WC gives MoW2Ge [Ama2, orthorhombic] (remark: doubtful: it includes the strain energy of another functional's geometry) an energy of formation of 0.1 eV/atom. DFT-PBEsol gives Na2LiAsSe4 [I-4, tetragonal] an energy of formation of -0.7 eV/atom. DFT-r2SCAN gives ZrTi5S8 [Cmmm, orthorhombic] an energy of formation of -1.6 eV/atom. r²SCAN+D3(BJ) gives GeBiTe3 [R-3, rhombohedral] an energy of formation of -0.2 eV/atom. PET-OMat-S (machine-learned potential) gives YPd2Sb [P63/mmc] an energy of formation of -0.9 eV/atom. DFT-r2SCAN predicts that Sr2Zr3O8 [C2/m, monoclinic] has an energy of formation of -3.6 eV/atom. MACE-MPA-0 (machine-learned potential) gives TaCo5Zn4 [P4/mmm, tetragonal] an energy of formation of -0.1 eV/atom. MACE-MPA-0 (machine-learned potential) predicts that MgHfNbC [P2/m] has an energy of formation of -0.4 eV/atom. DFT-PBEsol predicts that MnCr2SiSe6 [R3] has an energy of formation of -0.4 eV/atom. DFT-r2SCAN gives HfTiCo2Ge4 [P4mm, tetragonal] an energy of formation of -0.4 eV/atom. AM05 gives LaCu5 [F-43m, cubic] (remark: doubtful: it includes the strain energy of another functional's geometry) an energy of formation of -0.1 eV/atom. Experiment gives LaCu5 (P6/mmm) a formation enthalpy of -75.7 kJ/mol, or -0.131 eV/atom (298 K). OFR2 gives HfZrSn2As2 [I-4m2, tetragonal] (remark: doubtful: it includes the strain energy of another functional's geometry) an energy of formation of -0.6 eV/atom. r²SCAN+D3(BJ) gives Al2SbAsS6Se2 [P1, triclinic] (remark: doubtful: it includes the strain energy of another functional's geometry) an energy of formation of -0.6 eV/atom. GAM predicts that CrMnNi6 [P4/mmm, tetragonal] (remark: doubtful: it includes the strain energy of another functional's geometry) has an energy of formation of 0.0 eV/atom. DFT-HSE06 gives Mn4FePtNi4 [P4mm, tetragonal] an energy of formation of -0.4 eV/atom. DFT-HSE06 predicts that CrIrGa [P3m1, trigonal] has an energy of formation of -0.3 eV/atom.